With optB88-vdW, we obtain for Ta3NbW4 (space group P4/mmm) an average DOS within approximately ±0.2 eV of the Fermi level of 0.696 states/eV per atom.